Computed values

r2SCAN predicts that amorphous Si59Zr34Ba7 oxide (remark: a learned potential made the glass) has an εs of 8.73.
r2SCAN with HSE06's shift predicts that amorphous In75Zn19Sn6 oxide (remark: a learned potential made the glass) has a n (λ = 633 nm) of 2.148.
r2SCAN with HSE06's shift gives a-Ge–Te–Se (48 at.% Ge, 29 at.% Te and 23 at.% Se) (remark: a learned potential made the glass) a n (λ = 1550 nm) of 4.260.
r2SCAN with HSE06's shift gives a-ZrSiLaTiOx (Zr:Si:La:Ti = 33:31:25:11) (remark: a learned potential made the glass) a calculated Eg (Tauc) of 4.71 eV and a n (λ = 633 nm) of 1.955.
r2SCAN with HSE06's shift predicts that amorphous B55Ca45 oxide (remark: a learned potential made the glass) has a calculated Eg (Tauc) of 6.74 eV and a n (λ = 633 nm) of 1.649.
r2SCAN with HSE06's shift predicts that a-In–Ge–As–Se (7 at.% In, 15 at.% Ge, 12 at.% As and 66 at.% Se) (remark: a learned potential made the glass; this method failed a lab check: Tauc gap, between like materials) has a calculated Eg (Tauc) of 1.68 eV.
r2SCAN with HSE06's shift predicts that amorphous As40Ge10Te50 (remark: a learned potential made the glass) has a n (λ = 1550 nm) of 4.193.
HSE06 gives a-Ge–As–Sb–Se (11.5 at.% Ge, 37 at.% As, 10 at.% Sb and 41.5 at.% Se) (remark: a learned potential made the glass) a calculated bandgap without tail states of 1.89 eV.
HSE06 predicts that amorphous Si57Al26Sr17 oxynitride with 8% N (remark: a learned potential made the glass) has a calculated electronic gap counting tail states of 5.10 eV.
r2SCAN with HSE06's shift gives a-ZnSnMgOx (Zn:Sn:Mg = 58:24:18) (remark: a learned potential made the glass) a n (λ = 633 nm) of 2.010.
r2SCAN with HSE06's shift gives amorphous La58Ti31Nb11 oxide (remark: a learned potential made the glass) a calculated Eg (Tauc) of 4.59 eV and a n (λ = 633 nm) of 2.123.
r2SCAN with HSE06's shift predicts that amorphous tin aluminum oxide (Al/(Sn+Al) = 0.23) (remark: a learned potential made the glass) has a calculated Eg (Tauc) of 2.46 eV and a n (λ = 633 nm) of 2.007.
r2SCAN with HSE06's shift gives a-SiAlTiOx (Si:Al:Ti = 53:27:20) (remark: a learned potential made the glass) a calculated Eg (Tauc) of 4.69 eV and a n (λ = 633 nm) of 1.649.
r2SCAN gives a-Ga-In-Zn-O (cation ratio Ga:In:Zn = 46:35:19) (remark: a learned potential made the glass) an εs of 14.0.
r2SCAN+rVV10 predicts that a-Si–Sb–Te (41 at.% Si, 15 at.% Sb and 44 at.% Te) (remark: a learned potential made the glass) has a ρ of 4.523 g/cm³, an E of 27.8 GPa, an average coordination number of 3.00, an average bond length of 2.562 Å and a ΔE_form of 0.0738 eV/atom.
r2SCAN with HSE06's shift predicts that a-LaZrOx (La:Zr = 55:45) (remark: a learned potential made the glass) has a calculated Eg (Tauc) of 5.17 eV and a n (λ = 633 nm) of 2.112.
r2SCAN predicts that amorphous Zn-doped SnO2 (22 cation % Zn) (remark: a learned potential made the glass) has an εs of 14.1.
r2SCAN predicts that a-ZnGaInWOx (Zn:Ga:In:W = 46:23:17:14) (remark: a learned potential made the glass) has an εs of 13.8.
r2SCAN predicts that a-AlSiNaOx (Al:Si:Na = 57:35:8) (remark: a learned potential made the glass) has an εs of 6.67.
HSE06 gives amorphous Al50La37Si8Ti5 oxide (remark: a learned potential made the glass) a calculated electronic gap counting tail states of 4.84 eV.
r2SCAN with HSE06's shift predicts that amorphous As21In17Ag5Se57 (remark: a learned potential made the glass; this method failed a lab check: Tauc gap, between like materials) has a calculated Eg (Tauc) of 1.33 eV.
r2SCAN gives a-Sn-In-Ga-O (cation ratio Sn:In:Ga = 47:40:13) (remark: a learned potential made the glass) an εs of 15.1.
r2SCAN with HSE06's shift predicts that a-Si-B-O-N (cation ratio Si:B = 71:29, N/(N+O) = 0.61) (remark: a learned potential made the glass) has a calculated Eg (Tauc) of 4.84 eV and a n (λ = 633 nm) of 1.798.
r2SCAN predicts that a-Al-Hf-Si-O-N (cation ratio Al:Hf:Si = 55:24:21, N/(N+O) = 0.28) (remark: a learned potential made the glass) has an εs of 10.4.
r2SCAN with HSE06's shift predicts that amorphous Hf54Si46 oxide (remark: a learned potential made the glass) has a calculated Eg (Tauc) of 5.85 eV and a n (λ = 633 nm) of 1.796.
r2SCAN with HSE06's shift predicts that amorphous Hf67Al28Zr5 oxynitride with 31% N (remark: a learned potential made the glass) has a calculated Eg (Tauc) of 3.95 eV and a n (λ = 633 nm) of 2.211.
r2SCAN+rVV10 predicts that amorphous Al69Si31 oxynitride with 32% N (remark: a learned potential made the glass) has a ρ of 3.047 g/cm³, an E of 170 GPa, a mean cationic coordination number ⟨CN⟩ of 4.26, an average bond length of 1.796 Å and a ΔE_form of -2.47 eV/atom.
r2SCAN with HSE06's shift predicts that amorphous Ge38In19Se43 (remark: a learned potential made the glass; this method failed a lab check: Tauc gap, between like materials) has a calculated Eg (Tauc) of 0.373 eV.
r2SCAN gives amorphous Zn60Ga40 oxide (remark: a learned potential made the glass) an εs of 11.8.
r2SCAN predicts that amorphous Zr54La31Hf15 oxide (remark: a learned potential made the glass) has an εs of 23.9.
r2SCAN with HSE06's shift gives a-HfTaAlOx (Hf:Ta:Al = 53:25:22) (remark: a learned potential made the glass) a calculated Eg (Tauc) of 5.01 eV and a n (λ = 633 nm) of 2.030.
r2SCAN+rVV10 gives amorphous hafnium tantalum oxide (Ta/(Hf+Ta) = 0.24) (remark: a learned potential made the glass) a ρ of 9.107 g/cm³, an E of 147 GPa, a mean cationic coordination number ⟨CN⟩ of 6.36, an average bond length of 2.085 Å and a ΔE_form of -3.54 eV/atom.